TiMoW2Ge8 in Pm by PET-MAD-S 1.6 (machine-learned potential) => polycrystalline shear modulus in the Voigt-Reuss-Hill approximation 100.8 GPa, polycrystalline Young's modulus (Hill) 246.6 GPa, max. Γ phonon freq. (computed cell) 327.2 cm^-1, ΔE_mix vs. Pm TiMo3Ge8 and Pm TiW3Ge8 -1.498 meV atom⁻¹, polycrystalline Poisson's ratio ν (Hill average) 0.223, longitudinal sound velocity vl (polycrystalline) 5.438 km s⁻¹
Ni2GeSi in Pmn2_1 by PET-OMat-S (machine-learned potential) => polycrystalline shear modulus in the Voigt-Reuss-Hill approximation 57.02 GPa, polycrystalline Young's modulus (Hill) 151.7 GPa
La2Ni2Pd2Zn3Ge3 in P-3m1 by PET-OMat-S (machine-learned potential) => polycrystalline shear modulus in the Voigt-Reuss-Hill approximation 38.95 GPa, polycrystalline Young's modulus (Hill) 102.5 GPa, max. Γ phonon freq. (computed cell) 261.5 cm^-1, ΔE_mix vs. P6/mmm La2Pd4Zn3Ge3 and P6/mmm La2Ni4Zn3Ge3 19.48 meV atom⁻¹
PdPtGe2 in Pmn2_1 by SevenNet-l3i5 (machine-learned potential) => polycrystalline shear modulus in the Voigt-Reuss-Hill approximation 24.76 GPa, polycrystalline Young's modulus (Hill) 69.53 GPa, max. Γ phonon freq. (computed cell) 210.5 cm^-1, ΔE_mix vs. Pnma PtGe and Pnma PdGe -12.24 meV atom⁻¹, polycrystalline Poisson's ratio ν (Hill average) 0.404, longitudinal sound velocity vl (polycrystalline) 3.734 km s⁻¹
CuGaSeTe in Cc by MACE-MPA-0 (machine-learned potential) => polycrystalline shear modulus in the Voigt-Reuss-Hill approximation 23.39 GPa, polycrystalline Young's modulus (Hill) 60.82 GPa
Sc6MgCdC2 in Fm-3m by SevenNet-l3i5 (machine-learned potential) => polycrystalline shear modulus in the Voigt-Reuss-Hill approximation 44.31 GPa, polycrystalline Young's modulus (Hill) 114.4 GPa, max. Γ phonon freq. (computed cell) 525.2 cm^-1, ΔE_mix vs. Pm-3m Sc3CdC and Pm-3m Sc3MgC -4.855 meV atom⁻¹
VMoCo4 in C2/m by PET-OMat-S (machine-learned potential) => polycrystalline shear modulus in the Voigt-Reuss-Hill approximation 89.89 GPa, polycrystalline Young's modulus (Hill) 235.1 GPa, max. Γ phonon freq. (computed cell) 292.8 cm^-1, polycrystalline Poisson's ratio ν (Hill average) 0.307, longitudinal sound velocity vl (polycrystalline) 5.986 km s⁻¹, transverse sound velocity vt of the polycrystalline aggregate 3.156 km s⁻¹
MgO in F-43m by DFT (PBE) => polycrystalline shear modulus in the Voigt-Reuss-Hill approximation 47.37 GPa, polycrystalline Young's modulus (Hill) 124.8 GPa, C11 142.4 GPa, C12 100.2 GPa, C44 80.62 GPa; vs expt.: MgO (NaCl type, Fm-3m): Young's modulus = 310 GPa (polycrystal); MgO (periclase, Fm-3m): shear modulus = 130.3 GPa (298 K, isotropic average)